Ti5CuBi3 [P63/mcm] by r2SCAN -> DOS(EF) 0.55 per eV per atom
Tl5Te3 [I4/mcm] by r²SCAN+rVV10 -> DOS(EF) 0.31 per eV per atom
SrCaSbF2 [I4mm] by r2SCAN -> DOS(EF) 0.14 per eV per atom
CaAg2Sb2 [Cmcm] by r2SCAN -> DOS(EF) 0.37 per eV per atom